{"formula": "HfTi₂Zn", "sg": "P4/mmm", "xc": "DFT (r2SCAN)", "wavelength of the reflectance dip [nm]": 440, "reflectivity at the dip [%]": 49}
{"formula": "TaGeAs", "sg": "P4/nmm", "xc": "DFT (r2SCAN)", "worst-axis resistivity scaling figure of merit ρ_0 × λ [×10⁻¹⁶ Ω m²]": 50.8}
{"formula": "SrIrSn2", "sg": "Cmcm", "xc": "DFT (r2SCAN)", "interband contribution to ε_2 at 0.5 eV": 36, "interband contribution to ε_2 at 0.75 eV": 20, "interband contribution to ε_2 at 1 eV": 24, "interband contribution to ε_2 at 1.25 eV": 20, "interband contribution to ε_2 at 1.5 eV": 14, "interband contribution to ε_2 at 2 eV": 13}
{"formula": "ScPtZn₂", "sg": "Pmmn", "xc": "DFT (r2SCAN)", "scandium electric field gradient (V_zz) [×10²¹ V/m²]": 3.08, "scandium electric field gradient (EFG) asymmetry parameter": 0.26, "Sc NQCC (absolute value) [MHz]": 16.4, "highest NQR transition frequency for Sc [MHz]": 3.49, "zinc electric field gradient (V_zz) [×10²¹ V/m²]": -2.43, "zinc electric field gradient (EFG) asymmetry parameter": 0.55}
{"formula": "Pt₃Sn₂Ge₂", "sg": "C2/m", "xc": "DFT (r2SCAN)", "DOS(E_F) (with SOC) [per eV per atom]": 0.34}
{"formula": "Rb2IBr8", "sg": "P-1", "xc": "hybrid DFT (HSE06)", "max. abs. magnetic moment per I atom (within atomic spheres) [μB]": 0.24, "max. abs. magnetic moment per Br atom (within atomic spheres) [μB]": 0.11}
{"formula": "La2NiPt3Al4", "sg": "P-4m2", "xc": "DFT (r2SCAN)", "DOS(E_F) (with SOC) [per eV per atom]": 0.69, "cohesive energy with SOC [eV atom⁻¹]": 5.25}
{"formula": "MnAl₂H₅", "sg": "I4mm", "xc": "DFT (r2SCAN)", "formation energy relative to the convex hull [meV/atom]": 72, "E_coh [eV atom⁻¹]": 2.81, "crystal density [g/cm^3]": 3.45}
{"formula": "Ag4MgMo2Te8O24", "sg": "P1", "xc": "r2SCAN+U", "n-type DOS effective mass [m_e]": 5.0, "effective conduction band density of states (300 K) [cm⁻³]": 2.8e+20, "E(next same-spin CB) − E(lowest CB) [eV]": 0.03, "E_CBM(opposite spin) − E_CBM [eV]": 0.16, "hole mass [m_e]": 19, "density-of-states mass m_d* for holes [m_e]": 7.4}
{"formula": "Y8PtS3", "sg": "P63mc", "xc": "r2SCAN+rVV10", "net magnetization [μB per atom]": 0.02}
{"formula": "Y2RhCu", "sg": "Fm-3m", "xc": "DFT (r2SCAN)", "interband contribution to ε_2 at 0.5 eV": 70, "interband contribution to ε_2 at 0.75 eV": 23, "interband contribution to ε_2 at 1 eV": 13, "interband contribution to ε_2 at 1.25 eV": 15, "interband contribution to ε_2 at 1.5 eV": 9.6, "interband contribution to ε_2 at 2 eV": 8.1}
{"formula": "CaPtBi", "sg": "F4̄3m", "xc": "r2SCAN+rVV10", "E_form [eV atom⁻¹]": -0.81}
{"formula": "Rb₂PbCdCl₆", "sg": "Fm3̄m", "xc": "r2SCAN+rVV10 shifted to the HSE06 gap", "refractive index in the long-wavelength limit": 1.81, "electronic contribution to the dielectric constant": 3.28, "index of refraction at 589 nm": 1.86, "Abbe number": 21, "photon energy hν at the 1 per micron onset of direct absorption [eV]": 4.36, "calculated onset energy in excess of the band gap E_g [eV]": 0.90}
{"formula": "CuAuSe4", "sg": "P21/m", "xc": "DFT (r2SCAN)", "copper 3d occupation number per atom": 9.7, "Cu 3d-band center vs. VBM (occupied states) [eV]": -2.26, "gold 5d occupation number per atom": 9.3, "Au 5d-band center vs. VBM (occupied states) [eV]": -4.85, "selenium 4p occupation number per atom": 4.3, "Se 4p-band center vs. VBM (occupied states) [eV]": -3.68}
{"formula": "Hf₂V₄Cu₃C₃", "sg": "C2/c", "xc": "DFT (r2SCAN)", "hafnium 5d occupation number per atom": 3.0, "Hf 5d-band center vs. E_F (occupied states) [eV]": -2.96, "vanadium 3d occupation number per atom": 3.9, "V 3d-band center vs. E_F (occupied states) [eV]": -2.50, "copper 3d occupation number per atom": 9.6, "Cu 3d-band center vs. E_F (occupied states) [eV]": -3.18}
{"formula": "SrLa₂Sn₂", "sg": "P4/mbm", "xc": "DFT (r2SCAN)", "ratio of absorption cross-section to particle volume for a small sphere suspended in water at wavelengths of 400 to 700 nm [μm²/μm³]": 17, "ratio of absorption cross-section to particle volume for a small sphere suspended in water at wavelengths of 700 to 1350 nm [μm²/μm³]": 4.4}